the gas-phase reaction SbH2(SH) → SbH2 + SH / ωB97M-V//PBE0-D3(BJ) (remark: not checked against measurements) / enthalpy of bond dissociation at 298 K 247.3 kJ/mol / reaction free energy at 298 K and 1 bar 206 kJ/mol / reaction free energy at 500 K and 1 bar 178 kJ/mol / reaction free energy at 700 K and 1 bar 151 kJ/mol
rutile TiO2 with 2 Al for Ti and 1 O vacancy in 16 formula units, lowest arrangement found, stress-free, space group Fmm2 / r²SCAN+rVV10 (remark: not checked against measurements) / average Al–ligand bond length 1.901 Å / shortest Al–ligand distance 1.865 Å / ECoN(Al) 5.9 / maximum Al displacement from the ideal position 0.07 Å / average Ti–ligand bond length 1.936 Å / shortest Ti–ligand distance 1.753 Å
O vacancy near the interface of amorphous Al$_{2}$O$_{3}$ on cubic bixbyite In$_{2}$O$_{3}$(001), 4.7 Å into the bixbyite In2O3 from interface 1, at a site bonded to 4 In / DFT-HSE06 (remark: one site in one model; this method missed its lab check) / vertical level above valence band of bixbyite In2O3 (charge +2 to +1) 2.99 eV / lattice relaxation energy following the vertical +2 → +1 transition 0.39 eV / vertical level above valence band of bixbyite In2O3 (charge +1 to +2) 1.86 eV / lattice relaxation energy following the vertical +1 → +2 transition 0.74 eV / mass-weighted displacement ΔQ between charge states +2 and +1 3.3 amu^½ Å
amorphous Si3N4 with 4.3 NH2 and 4.3 NH per nm², carrying the product of Ru(chd)(CO)3 → Ru(chd)(CO)2* + CO, reaction Ru(chd)(CO)2* + H2 → RuH(CO)2(chd·H)* (and then RuC8H10O2 leaves to the gas), 1.16 nm² periodic slab, gas held at 10 Pa / transition-state theory on r²SCAN+rVV10 (remark: not checked against measurements; its edge-sharing tetrahedra may be unusually reactive; one patch of a glass that a learned potential made; the slab has a lower form) / log10 of the first-order pre-exponential factor for reaction of the adsorbed species in s⁻¹ at 250 °C 12.0 / log10 k$_{fwd}$ (k$_{fwd}$ in s⁻¹, adsorbed reactant) at 250 °C 3.8
bare NiSi(010), in the setting Pnma, whose b is the shortest axis versus amorphous SiO2 with 4.1 OH per nm², initial uptake of MoCl5 after the inhibitor aniline (100 Pa; a full layer wherever it stays), precursor pressure of 10 Pa / transition-state theory on r²SCAN+rVV10 (no better than guessing on published processes) (remark: this method missed its lab check on sticking probabilities; first steps on ideal surfaces, not a film's selectivity; one patch of a glass that a learned potential made; the slab has a lower form; this approach missed its lab check on selectivity; uptake on NiSi(010) is rough; uptake on SiO2 may be too low) / lg of the uptake rate on NiSi(010) relative to that on SiO$_{2}$, at 250 °C 1.0 / lg of the uptake rate on NiSi(010) relative to that on SiO$_{2}$, at 400 °C 1.8
the aqueous cleavage of the Si-N bond of Si(NHSiH3)2(NH2)-NHSiH3 (a cluster model of silicon nitride) by HF with H3O⁺, 3 further explicit waters, etchant at 1 mol/L, its parts already together, associative path / ωB97M-V/SMD//B3LYP-D4 (remark: this method missed its lab check) / electronic energy of the entrance-channel complex relative to the separated-reactant asymptote -92.6 kJ/mol / TS1 electronic energy relative to infinitely separated reactants (Si-F bond forming, 3 H transfers) -83.6 kJ/mol / electronic energy ΔE of the first intermediate (an adduct) with the separated reactants as zero -140.3 kJ/mol / electronic energy of TS2 (H transfer) relative to the separated reactants -129.0 kJ/mol / electronic energy of the adduct intermediate IM2 with respect to the separated reactants -163.0 kJ/mol / electronic energy change from the separated reactants to transition state 3 (Si-N bond dissociation) -122.4 kJ/mol
gas-phase ion-pair formation e⁻ + Ir(MeCp)(CO)2 → Ir(MeCp)(CO)⁻ + CO⁺ + e⁻ / ωB97M-V//ωB97X-D3(BJ) (remark: not checked against measurements) / thermochemical reaction threshold ΔE(0 K) 15.53 eV
•N=Si2 center near the interface of Si$_{2}$N$_{2}$O on Si(001), z = 4.6 Å into amorphous Si$_{2}$N$_{2}$O, with z = 0 at interface 1 / DFT-HSE06 (remark: one site in one model; one charge is only metastable; this method missed its lab check) / ε$_{vert}$(0→-1) − E$_{V}$(Si) 0.73 eV / lattice relaxation energy following the vertical 0 → -1 transition 1.03 eV / mass-weighted displacement ΔQ between charge states 0 and -1 1.4 amu^½ Å
bcc Mo bicrystal with Pd at its Σ3 (110) twist boundary, one solute per 0.84 nm² of GB, occupying the Mo site that is most compressed / DFT-r2SCAN (remark: this method missed its lab check) / E$_{seg}$ vs. substitutional solute in bulk Mo (E$_{seg}$ < 0: segregation favored) 0.03 eV
amorphous In-Ga-Zn oxide (In:Ga:Zn = 4:2:3), O atom (neighbours Zn at 2.00 Å (which has 4 O), Zn at 2.04 Å (4 O), Zn at 2.05 Å (4 O), In at 2.11 Å (4 O)), defect-free, quenched sample 4, 1 eV broadening, energy scale calibrated to ZnO's measured peak / r²SCAN with a full core hole (remark: not checked against measurements; a learned potential made the glass) / O K-edge absorption cross section at the 1st of 2 peaks 0.68 Mb / O K-edge XAS intensity at the top of peak 2 of 2 (as a cross section) 1.07 Mb
wurtzite Al$_{0.75}$Sc$_{0.25}$N with carbon and oxygen impurities occupying 4.17% and 4.17% of the anion sublattice, respectively, σ = 0, single SQS configuration, Al$_{36}$Sc$_{12}$C$_{2}$N$_{44}$O$_{2}$ / r²SCAN+rVV10 / mean Al charge state from Bader partitioning, positive for electron loss 2.49 e / mean Sc charge state from Bader partitioning, positive for electron loss 1.89 e / mean N charge state from Bader partitioning, positive for electron loss -2.36 e / mean O charge state from Bader partitioning, positive for electron loss -1.63 e / mean C charge state from Bader partitioning, positive for electron loss -2.72 e
a Si vacancy near the interface of SiO2 on the polar faces of 4H-SiC (model 4), 3.8 Å into the 4H-SiC from interface 2, the C face, (000-1), of 4H-SiC against SiO2, at a site bonded to 4 C / TASK (remark: one site in one model; the defect moves or rebonds away from this site; the same calculation in HSE06 missed its lab check) / (+2/+1) charge transition level above the VBM of 4H-SiC 0.98 eV / (+1/0) charge transition level above the VBM of 4H-SiC 1.90 eV / (0/-1) charge transition level above the VBM of 4H-SiC 0.92 eV
H$_{2}$O adsorbed on the clean α-Al$_{2}$O$_{3}$(0001) surface, coverage 0.73 × 10¹⁴ cm⁻², molecular state / r²SCAN+rVV10 / d$_{min}$(O_ads-Al_surf) 1.93 Å / largest adsorption-induced change in O-H bond length 0.012 Å
L12 scandium trialuminide [Pm-3m], Hf$_{Sc}$ / RPBE (remark: not checked against measurements) / trace of the relaxation volume tensor -1.6 Å³ / slope of the defect formation energy versus biaxial strain in the (001) plane (tensile positive) 13 meV/% / formation energy change per unit tensile strain under [100] uniaxial stress 5 meV/%
AsH$_{3}$⁺ + YCl$_{3}$ + 2e⁻ fragmentation channel of gas-phase YCl$_{3}$(AsH$_{3}$) under electron impact / PBE0-D3(BJ)//ωB97X-D3(BJ) (remark: not checked against measurements) / thermochemical reaction threshold ΔE(0 K) 10.45 eV
aminated monoclinic HfO$_{2}$(001), with 3.8 bridging NH$_{2}$ and 3.8 bridging OH per nm², etch step *Hf + *OH + HF(g) → *Hf-F + H2O(g) (HF turning OH into H2O), in-plane supercell area: 1.06 nm2 / r²SCAN+rVV10 (remark: not checked against measurements; the surface is metastable, as it has a lower form) / reaction barrier with respect to the adsorbed reactant 0.05 eV / transition-state energy vs. reactants at infinite separation -0.44 eV
TaO$_{2}$ + I channel of gas-phase TaO$_{2}$I dissociation / CCSD(T)//ωB97X-D3(BJ) (remark: not checked against measurements) / bond strength (BDE, 0 K) 3.15 eV
an antiparallel bilayer of HfS2 on ZrS2 in AbC CbA stacking, sites lettered from the bottom, anions in capitals, strained to a common lattice / rev-vdW-DF2 (remark: not checked against measurements; sensitive to the choice of valence shells) / E − E(AbC AcB) 60.71 meV per unit cell / vertical distance between the nearest atomic planes of adjacent layers 3.469 Å
amorphous In-Ga-Zn oxide (In:Ga:Zn = 4:1:1), O atom (bonded to 1 In, 1 Ga and 2 Zn; 2.91 Å from the defect) at interstitial H (charge -1; as H on metal; nearest metals In at 1.8 Å, In at 1.9 Å, Zn at 3.1 Å, In at 3.3 Å and Ga at 3.3 Å) / DFT-r2SCAN (remark: such values missed their lab check; a learned potential made the glass; usually not the lowest form at this charge) / C_Q(¹⁷O) 2.70 MHz / EFG tensor asymmetry 0.76
orthorhombic CaAuIn [Pnma], at the r2SCAN equilibrium geometry, lattice constants ordered b < a < c / LAK + Boltzmann transport with a constant mean free path (remark: the same calculation in r2SCAN missed its lab check) / low-field Hall coefficient R$_{0}$ for H ∥ a at T = 295 K 0.457 ×10⁻¹⁰ m³/C / ordinary low-field Hall coefficient R$_{H}$ for B ∥ b at 295 K (negative for electrons) -4.91 ×10⁻¹⁰ m³/C / ordinary part of the weak-field Hall coefficient at 295 K for H//c (R$_{H}$ < 0 if electron-like) -3.93 ×10⁻¹⁰ m³/C / direction-averaged initial slope dρ_H/dB of the ordinary Hall resistivity at 295 K (negative if electron-like) -2.79 ×10⁻¹⁰ m³/C
Ru(0001)-(2×2) with 0.25 ML of O in hcp sites, surface Ru atom (bonded to H and 9 Ru, and to P of the adsorbate; 1.1 Å below the adsorbate-free surface's top heavy atom) beside reacted PH3 (split into PH2 (on Ru) and H (on Ru)), adsorbed at an areal density of 0.99/nm² / r²SCAN ΔSCF on r²SCAN+rVV10 geometries (remark: its lab check passed, but had no case like this; other products may be lower) / BE(Ru 3d5/2) relative to the Fermi edge with single-line experimental calibration 279.67 eV / binding energy offset of the ruthenium 3d5/2 photoemission peak from the substrate's own peak -0.32 eV / ΔBE_initial(Ru 3d5/2) vs. substrate peak -0.36 eV / Ru 3d5/2 final-state shift vs. the substrate line 0.04 eV
dissociation of protonated C$_{2}$H$_{5}$NO$_{2}$ in water (C$_{2}$H$_{6}$NO$_{2}$⁺ ⇌ C$_{2}$H$_{5}$NO$_{2}$ + H⁺), ligand, in any protonation state: acetohydroxamate / r²SCAN-D4/SMD//B3LYP-D4 with 12 explicit outer waters (remark: the method's mean absolute error on like measurements is 2.0 log units) / pK_a at 25 °C 0.2
gas-phase ion-pair dissociation e⁻ + SnBr$_{3}$ → SnBr$_{2}$⁺ + Br⁻ + e⁻ / ωB97M-V//ωB97X-D3(BJ) (remark: not checked against measurements) / thermochemical reaction threshold ΔE(0 K) 7.63 eV
beta-gallium sesquioxide [C2/m], Co$_{Ga}$, charge +1, spin 1/2, on the Ga site with 6 O at a mean 2.00 Å, about Cs symmetry, nucleus: Ga with 4 O at 1.83 to 1.91 Å, 3.4 Å from the atom with the most spin, mean of 2 alike / DFT-HSE06 (remark: the isotropic part lacks core polarization) / ⁶⁹Ga A-tensor eigenvalue of least magnitude 6.78 MHz / middle principal value of A(⁶⁹Ga) by magnitude 6.81 MHz / largest-magnitude principal value of the ⁶⁹Ga hyperfine tensor 8.64 MHz
ZnO:Se (P6₃mc) with [Se] = 5.9×10²⁰ cm⁻³ (1.39% of O sites), periodically repeated neutral dopants, lattice constants fixed at the undoped r2SCAN values, no SOC / LAK on r²SCAN geometries (remark: not checked against measurements) / theoretical intrinsic band gap of the host material 1.463 eV
amorphous In-Ga-Zn oxide (In:Ga:Zn = 1:1:2), Ga atom (bonded to 4 O at 1.84 to 1.91 Å), defect-free, quenched sample 6 / DFT-r2SCAN (remark: such values missed their lab check; a learned potential made the glass) / C_Q (e²qQ/h) of ⁷¹Ga 6.2 MHz / EFG tensor asymmetry 0.70
NiAl(110) (clean surface), surface Al atom (bonded to 6 Ni and 4 Al, and to I of the adsorbate; 0.1 Å above the adsorbate-free surface's top heavy atom; one of 2 alike) beside intact adsorbed TiI4, adsorbed at an areal density of 1.08/nm² / RPBE ΔSCF on r²SCAN+rVV10 geometries (remark: its lab check passed, but had no case like this; its calibration, in a metal, may not carry over; at best metastable, as a reacted form is lower) / BE(Al 2p3/2) relative to the Fermi edge with single-line experimental calibration 72.75 eV
monoclinic HfO2(001) on amorphous SiO2, O atom (bonded to 1 H at 0.97 Å and 2 Hf at 2.06 to 2.17 Å; bonded to the added H; 0.5 Å into the monoclinic HfO2 from the interface) at an O vacancy with added 2 H (charge +4; 0.9 Å into the amorphous SiO2 from the interface) in a stack / HSE06 ΔSCF (remark: atoms' shifts narrowly missed their lab check; one small model of the interface; includes a wider rearrangement of the stack; atoms move off their sites; the passivant doesn't stay bonded at the defect; the defect has rebonded away from its first site) / E$_{B}$(O 1s) − mean E$_{B}$(O 1s, interior of defect-free monoclinic HfO$_{2}$) 2.89 eV
gas-phase reaction SiCl(CH3)3 + SiF(OH)(OSiH3)2 → Si(CH3)3(OSiF(OSiH3)2) + HCl, second reactant: a molecular model of a silanol beside a fluoride; surface modeled: silica / ωB97X-D3(BJ) / Δ‡S at 298 K and 1 bar (singlet PES, referenced to separated reactants) -211.2 J/(mol K) / ZPE contribution to ΔH‡ relative to the separated reactants on the singlet surface 6.5 kJ/mol
anatase TiO2 with 1 Si for Ti in 8 formula units, stress-free, space group P-42m, the ideal anatase cell's axes a ≤ b, single domain at 0 K and fixed strain / r²SCAN+rVV10 with PBEsol's Born charges and ε∞ (remark: this method missed its lab check) / mean zero-frequency dielectric permittivity ε(0) 36.6 / static k-value in the a direction 43.0 / static permittivity ε$_{b}$ 43.0 / static dielectric tensor component ε$_{cc}$ 23.8
amorphous phase of In-Ga-Zn-O with 1:4:1 cation stoichiometry, Ga atom (with a share of the trapped electrons; neighbours O at 1.91, 1.99, 2.05 and 2.06 Å; nearest metal Ga at 2.51 Å; 1.42 Å from the defect) at an O vacancy (charge 0; the missing O was bonded to 3 Ga; nearest metals Ga at 1.4 Å, Ga at 1.6 Å, Ga at 2.1 Å, Ga at 2.8 Å and Ga at 3.4 Å) / r²SCAN ΔSCF (remark: not checked against measurements; a learned potential made the glass) / ΔBE(Ga 2p) relative to the Ga mean in the defect-free film -0.40 eV
O vacancy with 2 added H atoms near the amorphous Al$_{2}$O$_{3}$/amorphous InGaZn$_{4}$O$_{7}$ interface, z = 1.9 Å into amorphous Al$_{2}$O$_{3}$, with z = 0 at interface 1 / DFT-HSE06 (remark: one site in one model; a lower structure may be missing; the passivant doesn't stay bonded at the defect; its depth differs with its charge; not checked against measurements) / E$_{bind}$ (>0 if bound) with respect to 2 separate H_i at 4.5 Å inside a-Al$_{2}$O$_{3}$, E$_{F}$ at the a-InGaZn$_{4}$O$_{7}$ valence-band maximum -1.61 eV / binding energy, positive = bound, referenced to 2 separate H interstitial atoms 4.5 Å into the amorphous Al$_{2}$O$_{3}$, at E$_{F}$ = E$_{mid}$(a-InGaZn$_{4}$O$_{7}$) -1.61 eV